DFT results

[HSE06] Li5TaO5 (#12), Ta monovacancy: (3-/5-) level relative to the valence band maximum = 3.65 eV, (3-/5-) level's depth below the conduction band minimum = 1.71 eV
[HSE06] Nb2RuPtSn2 (I-42d), (110) surface, ending in Nb2RuPtSn2 over Nb2RuPtSn2, from the bulk band edges: ionization energy = 4.75 eV
[r2SCAN with HSE06 band edges] KLi4NbO5 (P-1), F on O's site, site 2i at 0.47 0.16 0.78: (+/0) level relative to the valence band maximum = 4.32 eV, (+/0) level's depth below the conduction band minimum = 1.27 eV
[HSE06] monoclinic LaPO4, (001)-oriented surface, outermost layer O, subsurface 2 O, from the bulk band edges: CBM depth below vacuum = 1.03 eV
[r2SCAN+U] NixMg1−xMoO4 (x = 0.5) (#13), random solid solution: site-averaged size of the atomic-sphere spin moment on nickel = 1.69 μ_B
[r2SCAN with HSE06 band edges] InVO4-V, F dopant on an O site, Wyckoff position 4g (0.29, 0.4, 0.04) (remark: further charges may be stable): (+/0) level relative to the valence band maximum = 2.56 eV, (+/0) level's depth below the conduction band minimum = 0.48 eV
[HSE06] Sr3Te2S (#139), S monovacancy (remark: further charges may be stable): (2+/+) level relative to the valence band maximum = 1.35 eV, (2+/+) level's depth below the conduction band minimum = 1.15 eV, (+/0) level relative to the valence band maximum = 2.21 eV, (+/0) level's depth below the conduction band minimum = 0.30 eV
[r²SCAN] Y2Ag3BiS6 (#12), (100)-oriented surface, outermost layer AgBiS2, subsurface YAgS2, from the bulk band edges: ionization energy = 5.08 eV
[r2SCAN with HSE06 band edges] SrAu2O4 (I41/a), N on O's site, in equilibrium with the phases into which the crystal would decompose: formation energy with the Fermi level at midgap = 3.52 eV
[r2SCAN with HSE06 band edges] MgZrN2 (#141), Nb dopant on a Zr site: (+/0) level relative to the valence band maximum = 1.59 eV, (+/0) level's depth below the conduction band minimum = 0.00 eV
[r²SCAN] Ti8CN4 (#166), (0001)-oriented surface, outermost layer half a layer of C, subsurface 4 Ti: specific surface energy = 2.88 J/m2
[r2SCAN with HSE06 band edges] Sr5Mo2N7 (P-1), S on N's site, site 2i at 0.47 0.35 0.42 (remark: further charges may be stable): number of unpaired electrons (q = +1) = 0.00, number of unpaired electrons (q = 0) = 1
[r²SCAN] AlB2-type ZrB2 (#191), (10-11)-oriented surface, outermost layer B, subsurface Zr: workfunction = 4.09 eV; vs experiment: ZrB2 (P6/mmm): work function = 3.6 eV (thermionic emission)
[r²SCAN] Cu2GaAlSe4 (#82), (001)-oriented surface, outermost layer half a layer of CuGa, subsurface 2 Se: average surface energy = 0.72 J/m2, energy of the lowest unoccupied surface state below the CBM = 0.76 eV, mean direction-averaged surface stress (tensile positive) = 0.5 N/m
[HSE06] Sn2IF3 (#63), (172)-oriented surface, outermost layer Sn0.5I0.5 (out of Sn2IF3), subsurface Sn1.5I0.5F3 (out of Sn2IF3) and Sn2IF3, from the bulk band edges: CBM depth below vacuum = 2.73 eV
[PBE0] monoclinic HfO2 (#14), Zr–Cu defect pair (Zr_Hf–Cu_i): (3+/2+) level relative to the valence band maximum = 1.00 eV, (2+/+) level relative to the valence band maximum = 2.80 eV, (+/-) level relative to the valence band maximum = 5.16 eV
[HSE06] Ag2CdSiTeS3 (#8), (111)-oriented surface, outermost layer S, subsurface Si, from the bulk band edges: CBM depth below vacuum = 4.27 eV
[r2SCAN+rVV10 with HSE06 band edges] perovskite BaZrS3 (#62), native S interstitial, at the defect's most favorable μ limit (remark: further charges may be stable): formation energy at the VBM for charge state +4 = -1.44 eV, formation energy at the VBM for charge state +3 = -0.96 eV, formation energy at the VBM for charge state +2 = -0.53 eV, formation energy at the VBM for charge state +1 = 0.49 eV, formation energy at the VBM for charge state 0 = 0.95 eV, formation energy at the VBM for charge state -1 = 3.36 eV
[HSE06] In2O3, Sb migration by the interstitial mechanism, bixbyite, charge +3 (remark: In r2SCAN a form with the displaced host atom further from the guest, or the host further rearranged, lies up to 0.4 eV below the lowest compact form; this method missed its lab check): 3D migration barrier = 1.31 eV
[HSE06] α-Al2O3 (#167), Hf–Zr defect pair (Hf_Al–Zr_Al): (2+/+) level relative to the valence band maximum = 5.11 eV, (2+/+) level's depth below the conduction band minimum = 3.00 eV, (+/0) level relative to the valence band maximum = 5.84 eV, (+/0) level's depth below the conduction band minimum = 2.27 eV, (0/-) level relative to the valence band maximum = 6.77 eV, (0/-) level's depth below the conduction band minimum = 1.34 eV
[r²SCAN] PtS (#131), (001)-oriented surface, outermost layer half a layer of Pt, subsurface S: shift of the outer Pt atoms toward the vacuum, relative to the slab midplane = -1.80 Å
[r2SCAN with HSE06 band edges] SnGe3O8 (Immm), interstitial O: emission linewidth at 300 K for electron capture by the +1 charge state = 0.68 eV
[r2SCAN with HSE06 band edges] kesterite Cu2BeSnSe4, antisite Be on the Cu sublattice, 2c site (0, 0.5, 0.25), most favorable growth conditions for this defect: formation energy with the Fermi level at midgap = 0.56 eV
[r²SCAN] Eu2PdH4 (#62), (010)-oriented surface, outermost layer H, subsurface Eu2PdH2: shift of the outer H atoms toward the vacuum, relative to the slab midplane = -0.02 Å